crystal & symmetry & functional & remark & energy of mixing ΔE_mix (reference states: CaSe and CaO, both in space group Fm-3m) [meV atom⁻¹] \\
\hline
Ca2SeO & P4/mmm & LDA & doubtful: the cell and its end members may not have kept one structure & 436.1 \\